| Crystal | Space group | Case | Method | Remark | Result |
|---|---|---|---|---|---|
| MgBa2AsSb | - | thin (100)-oriented layer, about 10 Å thick (on the ordered crystal's own axes), with Ca for the outermost Ba | vdW-DF3-opt2 | - | conduction band minimum below the vacuum level 3.2 eV |
| AlZnCa6 | No. 139 | (100) slab, 7.9 Å film | HSE06 | - | theoretical E_gap 0.0 eV |
| Ti2GeO6 | No. 21 | - | rigid-ion Morse (force field) | doubtful: the cell and its end members may not have kept one structure | ΔE_mix vs. P6222 TiO2 and P6222 GeO2 0.876 meV per atom |
| ReZnF6 | No. 148 | (11-20) slab, 7.8 Å film | PBEsol | - | magnetic moment 0.4 μB/atom |
| Sn2PbMgTe4 | No. 10 | neutral point defect Vac_{Te} (next to 1 Mg, 2 Pb and 3 Sn), 32-atom cell, from the pure elements | HSE06 | doubtful: it includes the strain energy of another functional's geometry | formation enthalpy 2.3 eV |
| In2B5N7 | No. 8 | point defect Cd_{In} (site 2 of 2), 16.7% Cd | PBEsol | doubtful | net spin magnetic moment per cell 0.333 μ_B; largest atomic spin magnetic moment 0.068 μ_B |
| Fe2MnB | No. 82 | (110) slab, 11.8 Å film | r²SCAN | - | surface formation energy 2.1 J/m² |
| ordered InP0.5Sb0.5 | No. 156 | neutral point defect Vac_{In} (site 5 of 6), 36-atom cell | AM05 | doubtful | net spin magnetic moment per cell 0.001 μ_B; largest atomic spin magnetic moment 0.000 μ_B |
| Sn3AuSb | No. 14 | (001) slab, 11.9 Å film | PBEsol+D3(BJ) | doubtful: it includes the strain energy of another functional's geometry | surface formation energy 0.7 J/m² |
| ordered Si0.5Sn0.5 | No. 186 | - | HSE06 | - | theoretical E_g^dir 0.748 eV |
| InBaTeO6 | No. 149 | (11-20) slab, 8.2 Å film | HSE06 | doubtful: it includes the strain energy of another functional's geometry | surface formation energy 0.9 J/m² |
| NiFr2Cl6 | No. 225 | neutral point defect Cu_{i}, 36-atom cell, from the pure elements | HSE06 | doubtful: it includes the strain energy of another functional's geometry | formation enthalpy -2.6 eV |
| SnInSb | No. 160 | - | PBEsol | - | heat of formation 0.0 eV atom⁻¹ |
| alpha-UO3 | No. 164 | (10-10) slab, 16.3 Å film | PBEsol+U | - | conduction band minimum below the vacuum level 5.3 eV |
| Al5Ni2Nb | No. 139 | (100) slab, 7.9 Å film | EV93 | - | electron work function 4.0 eV |
| ordered Mg0.2Cd0.6Zn0.2S0.6Se0.4 | No. 8 | - | PBEsol | - | volume 24 Å³ per atom |
| Ag3Au | No. 63 | - | PBEsol | - | volume 17 Å³ per atom |
| Ag2SiS3 | No. 36 | - | GW (G0W0@HSE06) | - | median energy of optical transitions 7.241 eV |
| P2S3 | Pmn21 | sheet, 2 layers | LDA | - | E_vac − E_VBM 6.1 eV |
| PdRh6Cr | No. 123 | - | r²SCAN | doubtful | magnetic moment 0.0 μB/atom |
| Sn2Ca7GeN2 | No. 65 | neutral point defect Vac_{Ca} (site 3 of 4), 24-atom cell | r²SCAN+SOC | - | average DOS within approximately ±0.4 eV of the Fermi level 0.398 states/eV per atom |
| PtTe | R-3m | Cr substituting for Pt, 1 in 14 | OFR2 | - | average DOS within approximately ±0.4 eV of the Fermi level 0.498 states/eV per atom; spin polarization P close to the Fermi level 1.25 %; net spin magnetic moment per cell 2.743 μ_B; largest atomic spin magnetic moment 2.958 μ_B |
| MgC2 | No. 136 | - | DD-RSH-CAM | - | theoretical max. energy gap near E_F 4.896 eV; theoretical energy of the lowest unoccupied state relative to the highest occupied state 4.896 eV |
| Rh2SrB2N | No. 139 | point defect Ca_{Sr}, 1 in 5 | AM05 | doubtful: it includes the strain energy of another functional's geometry | ΔE_sub -0.1 eV |
| TiTaNi2Al4 | Pmm2 | - | MACE-MPA-0 (machine-learned potential) | - | Voigt–Reuss–Hill shear modulus 44.61 GPa; modulus of elasticity (Hill average) 121.6 GPa; Poisson's ratio from the Hill-averaged bulk and shear moduli 0.363; polycrystalline longitudinal elastic wave velocity v_l 5.627 km s⁻¹; transverse elastic wave velocity in the polycrystal 2.612 km s⁻¹; Debye temperature from elastic constants 359.9 K |
| Ca6As3O2 | No. 69 | point defect Ge_{As} (8-fold site), 1 in 9 | r²SCAN | - | ΔE_sub 2.5 eV |
| Al5In2As6Sb | No. 160 | - | SevenNet-0+D3(BJ) (machine-learned potential) | - | Voigt–Reuss–Hill shear modulus 22.86 GPa; modulus of elasticity (Hill average) 61.10 GPa; elastic tensor component C11 95.96 GPa; elastic tensor component C12 44.40 GPa; elastic tensor component C13 42.13 GPa; elastic tensor component C33 111.9 GPa |
| ordered Ba0.5Ca0.5TaO3 | No. 123 | neutral point defect Vac_{Ta}, 40-atom cell, from the pure elements | GAM | doubtful: it includes the strain energy of another functional's geometry | formation enthalpy -2.6 eV |
| Sn2HfBa3O9 | No. 164 | point defect Ge_{Sn}, 1 in 6 | r²SCAN | - | cell length a 5.827 Å; cell length c 7.138 Å; doped-site bond distance d_avg, averaged over the 6 nearest neighbours 1.958 Å; change in average atomic volume -1.796 % |
| SnCu3Cs2F12 | No. 166 | neutral point defect Vac_{Cs}, 36-atom cell, from the pure elements | r²SCAN | not the ground state | formation enthalpy 5.6 eV |
| Ga5PdSc | No. 123 | neutral point defect Sc_{Pd}, 28-atom cell, from the pure elements | r²SCAN+rVV10 | - | formation enthalpy 2.1 eV |
| SnPb5S6 | No. 10 | (110) slab, 7.2 Å film | PBEsol | - | surface formation energy 0.4 J/m² |